DFT results

PBEsol predicts that a Re1 Te2(110) slab (Pa$\bar{3}$, no. 205) (film thickness 9.2 Å) has a density of states within about 0.2 eV of the Fermi energy of 0.703 states/eV per atom. vdW-DF-cx gives a nanosheet of C1 I1 Y1 (C2/m, no. 12) (1 layer thick) a density of states within about 0.2 eV of the Fermi energy of 0.280 states/eV per atom.